Q: What does r²SCAN+rVV10//rev-vdW-DF2 give for MoO2I2* + H* → MoO2I* + HI* on Mo(111) (remark: this method puts whole depositions too far uphill; a bond is so stretched that an adsorbate may be little more than its pieces; a pose with a barely broken bond is lower)?
A: The ΔE of reaction with adsorbates at infinite separation is 2.48 eV.

Q: What does r2SCAN give for a Ga atom (neighbours O at 1.83, 1.84 and 1.87 Å; H at 1.62 Å; nearest metal Zn at 2.78 Å; 1.62 Å from the defect) at an O vacancy with one H 2.1 Å away (charge +1; as H on metal; the missing O was bonded to 3 Ga; the metals nearest to the vacant site are Ga at 1.9 Å, Ga at 2.2 Å, Ga at 2.4 Å, Zn at 2.6 Å and Zn at 2.7 Å) in amorphous oxide of Ga and Zn in the atomic ratio 1:2 (remark: such values missed their lab check; a learned potential made the glass; the sign means little, as η is near 1)?
A: The ⁷¹Ga quadrupole coupling constant (C_Q) is 9.8 MHz and the quadrupole asymmetry parameter η is 0.86.

Task: estimate the r2SCAN result for CuBe [Pm-3m, cubic] (stretched along [111], otherwise unconstrained) (remark: past the first instability in r2SCAN).
Answer: tensile Cauchy stress σ at a strain of 12.5% 23.9 GPa, tensile Cauchy stress σ at a strain of 15% 25.8 GPa, tensile Cauchy stress σ at a strain of 17.5% 27.1 GPa, tensile Cauchy stress σ at a strain of 20% 27.9 GPa, tensile Cauchy stress σ at a strain of 22.5% 28.2 GPa and tensile Cauchy stress σ at a strain of 25% 28.3 GPa

Task: estimate the r²SCAN on HSE06 geometries result for a Sc(Hf)-Si(Hf) pair in ferroelectric orthorhombic HfO2 (charge -2, spin 1/2, about C1 symmetry, nucleus: Sc with 7 O at 2.13 to 2.35 Å, part of the defect, 3.25 Å from the atom with the most spin) (remark: not checked against measurements; the electron may be partly the host's own).
Answer: ⁴⁵Sc quadrupolar coupling constant C_Q -9.94 MHz

Q: What does binary-encounter-Bethe (BEB) theory on G0W0 levels//ωB97X-D3(BJ) give for gaseous SiH2(nPr) (name: dihydrido(propyl)silicon) (remark: not checked against measurements)?
A: The total electron impact ionisation cross-section at 70 eV is 13.4 Å², the total electron impact ionisation cross-section at 100 eV is 12.7 Å², the total electron impact ionisation cross-section at 200 eV is 9.72 Å², the total electron impact ionisation cross-section at 500 eV is 5.53 Å² and the total electron impact ionisation cross-section at 1000 eV is 3.31 Å².

Q: What does PBEsol give for ordered Sb-for-Cu substitution (1 per 16 Cu sites) in Cu [Fm-3m, cubic] (Cu15Sb cell with Im-3m symmetry, no net charge)?
A: The lattice constant a_avg expressed for the parent unit cell is 3.633 Å.

Task: estimate the DD-PBE0 on HSE06 geometries result for a Mg(Zr)-Ta(Zr) pair in m-ZrO2 (charge 0, spin 1/2, about C1 symmetry, nucleus: Zr with 7 O at 2.06 to 2.26 Å, 2.26 Å from the atom with the most spin) (remark: this charge is never the stable one).
Answer: ⁹¹Zr nuclear quadrupole coupling constant (NQCC) -30.0 MHz and N↑ − N↓ in the atom's Voronoi cell -0.013 electrons

Q: What does r2SCAN give for an Y(Ti)-H(i) pair in anatase TiO2 (charge state 0, C1 symmetry, close to Cs)?
A: The H-O bond distance at the defect site is 0.972 Å, the d(H···O) from the defect H to the closest acceptor it faces is 2.069 Å and the total magnetic moment (spin contribution) is 0 μB.

Task: estimate the B2GP-PLYP-D3(BJ)//ωB97X-D3(BJ) result for the gas-phase dissociative electron attachment e⁻ + Al(OH)(Me-amd)2 → Al(Me-amd)2⁻ (rearranged) + OH (Me-amd: N,N'-dimethylacetamidinato) (remark: not checked against measurements).
Answer: thermochemical reaction threshold ΔE(0 K) 5.42 eV

Q: What does r2SCAN give for an In atom (bonded to 5 O; to 6 O without the defect; 2.70 Å from the defect) at an O vacancy (charge +2; the missing O was bonded to 3 In and 1 Ga; nearest metals In at 2.4 Å, In at 2.5 Å, Ga at 2.7 Å, In at 2.7 Å and Ga at 3.2 Å) in amorphous oxide of In and Ga in the atomic ratio 1:1 (remark: not checked against measurements; a learned potential made the glass; the structure isn't a minimum in HSE06; without the cell's charged background, about 0.2 eV higher per unit of positive charge; with the core hole its sign may differ)?
A: The initial-state In 1s core-level shift (CLS) from the mean In binding energy in the defect-free film is 0.34 eV and the initial-state In 1s core-level binding energy shift relative to the same atom in the defect-free structure is 0.38 eV.

Task: estimate the PBEsol ΔSCF on r²SCAN+rVV10 geometries result for a Cl atom (bonded to C of the surface) of reacted SiCl4 (split into Cl3Si (on O) and CH3Cl (with CH3 from the slab, with no bond to the surface)) on SiO2(101) (α-cristobalite, 4.9 OCH3 nm⁻²) (θ = 0.61 nm⁻²) (remark: its lab check passed, but had no case like this; other products may be lower).
Answer: Cl 2p3/2 core ionization energy (relative to the vacuum level of the surface with no adsorbate, calibrated using one experimental peak) 204.59 eV

Q: What does PBEsol give for vacancy-mediated Sn diffusion on the Ni sublattice in Ni [Fm-3m, cubic] (path: the lowest for long-range travel) (remark: the same calculation in RPBE missed its lab check)?
A: The activation volume for migration (positive when the barrier increases with pressure) is 1.8 Å³, the dE_m/dε for in-plane biaxial strain, (111) plane (ε > 0 in tension, min. over orientations) is -45 meV/%, the dE_m/dε for in-plane biaxial strain, (111) plane (ε > 0 in tension, max. over orientations) is -25 meV/%, the smallest signed change in migration barrier per unit tensile strain over all orientations, uniaxial stress along [100] is -93 meV/% and the largest (most positive) strain coefficient of the migration energy among orientations, under uniaxial tension along [100] is 49 meV/%.

Task: estimate the HISS result for a vacant Si site near the boundary between SiO2 and a Si(111) substrate (4.7 Å into Si from interface 2, 4-fold Si-coordinated site) (remark: one site in one model; a nearby site is lower; a lower state of another sort isn't counted; includes a wider rearrangement of the stack; its rebonding leaves an atom further out short of a bond; not converged with the cell's size; the same calculation in HSE06 missed its lab check).
Answer: U_eff (q = +1) 0.39 eV

Task: estimate the r2SCAN result for a Ga atom (bonded to 5 O; 3.40 Å from the defect) at an O vacancy holding one H (charge -1; as H on metal; the missing O was bonded to 2 In and 2 Zn; nearest metals Zn at 1.7 Å, In at 1.8 Å, Zn at 2.0 Å, In at 2.4 Å and In at 3.5 Å) in amorphous 2:1:3 indium-gallium-zinc oxide (remark: such values missed their lab check; a learned potential made the glass; it may ionize in a larger cell; metals trap two of the electrons, and in HSE06 such forms are almost never as stable as charge +1).
Answer: ⁷¹Ga quadrupole coupling constant (C_Q) 16.4 MHz and quadrupole asymmetry parameter η 0.72

Q: What does r2SCAN give for an O atom (bonded to 3 Ga; 2.99 Å from the defect) at an O vacancy (charge 0; the missing O was bonded to 2 Ga and 1 Zn; nearest metals Ga at 1.5 Å, Ga at 1.6 Å, Zn at 2.4 Å, Zn at 3.1 Å and Ga at 3.2 Å) in amorphous Ga-Zn oxide (Ga:Zn = 2:1) (remark: such values missed their lab check; a learned potential made the glass)?
A: The C_Q (e²qQ/h) of ¹⁷O is 4.51 MHz and the quadrupole asymmetry parameter η is 0.46.

Q: What does binary-encounter-Bethe (BEB) theory on G0W0 levels//ωB97X-D3(BJ) give for gaseous [ZnBr2]2 (name: zinc dibromide dimer) (remark: this method missed its lab check)?
A: The maximum of the total ionization cross section σ_ion(E) for electron collisions is 21.3 Å².

Q: What does optB88-vdW//rev-vdW-DF2 give for Cl loss from SiH2Cl2* to give SiH2Cl* and Cl* on the Si-terminated (111) facet of NiSi2 already carrying 15.6 Ni adatoms per nm² (1.15 nm² of surface per periodic cell) (remark: the same calculation in rev-vdW-DF2 missed its lab check on clean surfaces' barriers)?
A: The reverse reaction barrier with respect to separately adsorbed products is 0.33 eV and the saddle-point energy with respect to the gaseous reactant is -1.35 eV.

Task: estimate the rev-vdW-DF2 result for an ordered monolayer of the thiol C11H22S (R-SH → RS* + ½ H2, R = undec-10-enyl) on adsorbate-free NiAl(110) (molecular coverage 4.33 nm⁻², 1 per periodic cell) (remark: not checked against measurements).
Answer: grafting energy per molecule from the vapour onto the ungrafted surface (favourable when negative) -1.93 eV, areal reaction energy ΔE/A (uncoated surface and gas as reference, ΔE < 0 favorable) -8.4 eV/nm² and work function of the bare surface 4.95 eV

Q: What does ωB97M-V/C-PCM//B3LYP-D4 give for the reaction of H3PO4 with Se(GeH3)(GeH2OH) in water to give P(O)(OH)2(OGeH2OH) and SeH(GeH3) (non-ionized species at 1 mol·L⁻¹ in pure water, solvent not modeled explicitly) (remark: checked against only a few measurements)?
A: The Δ_rG(25 °C) is 12.7 kJ mol⁻¹.

Q: What does LDA on PBEsol geometries give for disorder due to antisite defects in Ni3Si [Pm-3m, cubic] (chemical long-range order 0.74 (1 ordered, 0 random), spin-polarized from a ferromagnetic start)?
A: The density of states at the Fermi level is 0.64 states/(eV atom) and the E − E_perfect per atom is 0.098 eV/atom.

Task: estimate the ωB97M-V/C-PCM//B3LYP-D4 result for the aqueous oxidation of the Si-Ge bond of Si(OH)F2-GeH3 (a cluster model of SiGe) by peracetic acid (3 further explicit waters, etchant at 1 mol/L, multistep oxidation) (remark: this method missed its lab check; the change with temperature is unreliable; ωB97M-V's barriers for Ge and SiGe are far above those from measured etch rates).
Answer: base-10 logarithm of the per-bond Eyring rate in s⁻¹ at 80 °C and an etchant concentration of 1 mol L⁻¹ 0.7

Task: estimate the harmonic transition-state theory on r²SCAN+rVV10//rev-vdW-DF2 result for the elementary step Al(CH3)3(ads) + CuI(ads) → Al(CH3)3I(ads) + Cu(ads) on η2-CuAl(001) (Al/Cu termination, axes b < c < a) (remark: the same calculation in rev-vdW-DF2 missed its lab check on barriers; further bonds break past the saddle).
Answer: log10 of the forward reaction rate per site in s⁻¹ at unit coverages and 200 °C -1.2, log10 of the forward reaction rate per site in s⁻¹ at unit coverages and 300 °C 1.0, log10 of the forward reaction rate per site in s⁻¹ at unit coverages and 400 °C 2.5 and base-10 logarithm of the per-site reverse rate constant in s⁻¹ at 300 °C and unit coverages 9.7

Q: What does PBEsol give for monoclinic (P21/c) Hf0.5Zr0.5O2 with N on 1.56% of the anion sites and F on 1.56% of the anion sites (stress-free, one quasi-random Hf16Zr16O62NF cell) (remark: not checked against measurements)?
A: The relative energy (polar Pca2_1 phase = 0) is -58.6 meV per formula unit.

Q: What does HISS give for Ge on Si's site next to S on C's site in 4H-SiC [P63mc] (on the hexagonal site of C and the hexagonal site of Si, net spin 0 μB at charge +2 and 1 μB at charge +1) (remark: the pair isn't bound at some charges; from an extrapolated curve; such barriers missed their lab check, and real ones can be far lower)?
A: The electron capture barrier E_b (classical, CCD, initial charge state q = +2) is 0.01 eV, the Marcus activation energy for electron capture by the defect in charge state +2 is 0.00 eV and the Marcus barrier height for hole trapping at the defect with charge +1 is 2.09 eV.